{"formula": "LuY2LaO6", "sg": "No. 156", "xc": "DFT (PBE)", "ΔEf [eV per atom]": -3.43}
{"formula": "AlBNSb", "sg": "Pmm2", "case": "at 1.5 GPa", "xc": "PBE+D3(BJ)", "mean atomic volume [Å³ per atom]": 15.1}
{"formula": "TaNbCN", "sg": "P-6m2", "case": "+1% biaxial strain in the (0001) plane", "xc": "PET-MAD-S 1.6 (machine-learned potential)", "strain energy per atom [meV atom⁻¹]": 3.752, "mean in-plane stress (negative in compression) [GPa]": 5.285}
{"formula": "ordered W0.5Mo0.5O3", "case": "free-standing 2D crystal, isotropic in-plane strain of +1.5%", "xc": "DFT (PBE)", "remark": "doubtful", "maximum distance from O to its first-shell neighbors [Å]": 2.138}
{"formula": "SnSi3C6", "sg": "R3m", "xc": "rev-vdW-DF2", "average DOS within approximately ±0.2 eV of the Fermi level [states/eV per atom]": 0.209}
{"formula": "SnIn2ZnO6", "sg": "No. 148", "xc": "DFT (PBE)", "remark": "doubtful", "hole effective mass (harmonic mean over directions) [mₑ]": 1.649}
{"formula": "ordered In0.75Al0.25P", "sg": "No. 38", "case": "uniaxial strain ∥ [010]: +1%", "xc": "DFT (PBE)", "conduction-band effective mass [mₑ]": 0.08}
{"formula": "MnW", "sg": "No. 166", "xc": "DFT (PBEsol)", "remark": "not the ground state", "mass density [g/cm³]": 14.60, "mean nearest-neighbour distance [Å]": 2.605, "a [Å]": 2.758, "c-axis lattice parameter [Å]": 12.37, "minimum W–neighbor distance d_min [Å]": 2.605}